Computed values

Task: estimate the PBEsol result for NaScP<sub>2</sub>S<sub>6</sub> (#43).
Answer: formation energy -0.90 eV/atom

Q: What does r2SCAN+rVV10 give for Ti2ZrMoSe3S5 (Cm)?
A: The formation energy is -1.31 eV/atom.